DFT results

With BLYP, we obtain for a neutral N vacancy (site 2 of 4) in Ge3N4 (space group P31c) (28-atom cell) (remark: doubtful) a net μ$_{spin}$ per cell of 0.484 μB and a max. atomic spin moment m$_s$ of 0.085 μB. Calculations on Ti$_\text{Y}$ in MgS$_4$Y$_2$ (space group I4$_1$/amd) (1/8 substitution) with PBEsol yield a net μ$_{spin}$ per cell of 0.997 μB and a max. atomic spin moment m$_s$ of 0.698 μB. With PBE, we obtain for H$_\text{O}$ (site 4 of 4) in LaNb$_2$O$_8$Y (space group C2) (1/16 substitution) a net μ$_{spin}$ per cell of 1 μB and a max. atomic spin moment m$_s$ of 0.633 μB. With PBEsol, we obtain for N$_\text{O}$ in rutile O$_2$Sn (1-in-16 doping, with +2% equibiaxial strain parallel to (001)) a net μ$_{spin}$ per cell of 1 μB. With PBEsol, we obtain for F$_\text{O}$ (site 5 of 5) in O$_2$Si (space group C2) (1/24 substitution) a net μ$_{spin}$ per cell of 1 μB and a max. atomic spin moment m$_s$ of 0.136 μB. Calculations on Ga$_\text{Co}$ in CoO$_4$Rh$_2$ (space group I4$_1$/amd) (1/4 substitution) with PBEsol (remark: doubtful: the moment doesn't fit the electron count, so bands are partly filled on this k-mesh) yield a net μ$_{spin}$ per cell of 2.38 μB and a max. atomic spin moment m$_s$ of 2.265 μB. With PBEsol, we obtain for In$_\text{Zn}$ (site 1 of 4) in BeMgSe$_6$Zn$_4$ (space group P3m1) (1/12 substitution) (remark: doubtful: the moment doesn't fit the electron count, so bands are partly filled on this k-mesh) a net μ$_{spin}$ per cell of 0.875 μB and a max. atomic spin moment m$_s$ of 0.203 μB. With PBEsol, we obtain for neutral V$_\text{As}$ in AsIn$_3$P$_2$ (space group P3m1) (24-atom simulation cell) (remark: doubtful: the moment doesn't fit the electron count, so bands are partly filled on this k-mesh) a net μ$_{spin}$ per cell of 0.555 μB and a max. atomic spin moment m$_s$ of 0.035 μB. With PBE, we obtain for neutral Se$_\text{Ga}$ in a sheet of GaSe (36-atom simulation cell) a net μ$_{spin}$ per cell of 1 μB and a max. atomic spin moment m$_s$ of 0.178 μB. With vdW-DF-C09, we obtain for neutral V$_\text{Si}$ (site 4 of 4) in C$_5$PbSi$_4$ (space group R3m) (30-atom simulation cell) (remark: doubtful: the moment doesn't fit the electron count, so bands are partly filled on this k-mesh) a net μ$_{spin}$ per cell of 1.71 μB and a max. atomic spin moment m$_s$ of 0.370 μB. With PBEsol, we obtain for P$_\text{S}$ in KPt$_2$S$_3$ (space group R$\bar{3}$m) (1/12 substitution) (remark: doubtful) a net μ$_{spin}$ per cell of 0.469 μB and a max. atomic spin moment m$_s$ of 0.076 μB. Calculations on neutral V$_\text{Ge}$ in zinc-blende GeSi (space group F$\bar{4}$3m) (54-atom simulation cell) with r²SCAN (remark: doubtful) yield a net μ$_{spin}$ per cell of 0.248 μB and a max. atomic spin moment m$_s$ of 0.018 μB. With PBE, we obtain for neutral V$_\text{P}$ in zinc-blende GaP (32-atom simulation cell) (remark: doubtful) a net μ$_{spin}$ per cell of 0.322 μB and a max. atomic spin moment m$_s$ of 0.053 μB. Calculations on P$_\text{Sn}$ in shandite Co$_3$InS$_2$Sn (1/4 substitution) with PBEsol (remark: doubtful: the moment doesn't fit the electron count, so bands are partly filled on this k-mesh) yield a net μ$_{spin}$ per cell of 0.790 μB and a max. atomic spin moment m$_s$ of 0.082 μB. Calculations on neutral V$_\text{Ge}$ in Ge$_2$O$_8$SiSn (space group Immm) (36-atom simulation cell) with PBE+D3 yield a net μ$_{spin}$ per cell of 3.926 μB and a max. atomic spin moment m$_s$ of 0.565 μB. With PBE+D3, we obtain for Sn$_\text{Sb}$ in Ca$_4$Sb$_2$Se (space group P$\bar{6}$m2) (x_Sn = 12.5%) a net μ$_{spin}$ per cell of 1 μB and a max. atomic spin moment m$_s$ of 0.291 μB.